DFT results

Pb on Mo's site in free-standing monolayer 2H-MoS2; DFT-HSE06 (remark: the same atoms are lower as another defect; such sites, shapes and spins missed their lab check); Bader charge of the Pb atom in charge state -1 1.22 e; total spin magnetization for charge state -2 0.0 Bohr magnetons; distance from Pb to the nearest S atom, charge state q = -2 2.60 Å; Bader charge of the Pb atom in charge state -2 1.24 e
wurtzite ZnO with Li on 4.17% of the cation sites and Y on 4.17% of the cation sites, stress-free, one quasi-random Zn44Li2Y2O48 cell, uniform polarization reversal through the layered hexagonal structure; DFT (LDA) (remark: not checked against measurements); barrier height for polarization switching 99.8 meV per formula unit; E_reversed − E_initial (dopants fixed in place) -0.4 meV per formula unit; half of the polarisation reversal 2P_s along the c-axis 84.5 μC/cm2
reaction [Sn(C2O4)(H2O)2] + C2O4²⁻ ⇌ [Sn(C2O4)2]²⁻ + 2 H2O in aqueous solution, ligand, in any protonation state: oxalate; PBE0-D3(BJ)/SMD//B3LYP-D4 with 12 explicit outer waters (remark: the same calculation in ωB97M-V/SMD missed its lab check; the method's mean absolute error on like measurements is 3.3 log units); log₁₀ K_bind (25 °C) 7.9
diamond cubic elemental silicon, nearest-neighbor Ga_Si–Al_Si pair, spin magnetic moments of 1 and 0 μB in charge states -1 and -2, respectively; DD-r²SCAN (remark: the pair isn't bound at some charges; such values missed their lab check); structural relaxation energy of the q = -1 state from the atomic positions of the q = -2 state 0.19 eV; S_HR in charge state -1, from the geometry of charge state -2 7.8; ħΩ (charge -1, -1/-2 configuration coordinate) 24 meV; structural relaxation energy of the q = -2 state from the atomic positions of the q = -1 state 0.21 eV; S_HR in charge state -2, from the geometry of charge state -1 7.4; ħΩ (charge -2, -1/-2 configuration coordinate) 28 meV